DFT results

| Crystal | System | Theory | Remark | Result |
|---|---|---|---|---|
| interstitial O near the interface of amorphous HfO2 on amorphous In3GaZn2O8 | 5.9 Å into the amorphous HfO2 from interface 1, bonded to 2 Hf + 1 O at charge +2, bonded to 3 Hf at charge -2 | HSE06 | one site in one model; a metastable level; includes a wider rearrangement of the stack; the defect moves or rebonds away from this site; not converged with the cell's size; this method missed its lab check; includes rebonding | vertical level above valence band of amorphous In3GaZn2O8 (charge -1 to -2) 2.87 eV; relaxation energy after the vertical transition (charge -1 to -2) 1.70 eV; mass-weighted displacement ΔQ between the charge states (-1/-2) 17.8 amu^½ Å |
| missing O atom near the interface of amorphous Al2O3 with amorphous In3GaZn2O8 | distance to interface 1 = 5.4 Å, in a-In3GaZn2O8, nearest neighbors 3 × In, 1 × Zn | HSE06 | one site in one model; one charge is only metastable; the glass itself may hold the carrier; a nearby site is lower; a lower state of another sort isn't counted; a charge may be bound only by the small cell; a lower structure may be missing; this method missed its lab check; includes rebonding | vertical level above valence band of amorphous In3GaZn2O8 (charge +1 to +2) 1.88 eV; relaxation energy after the vertical transition (charge +1 to +2) 0.57 eV; mass-weighted displacement ΔQ between the charge states (+2/+1) 8.4 amu^½ Å |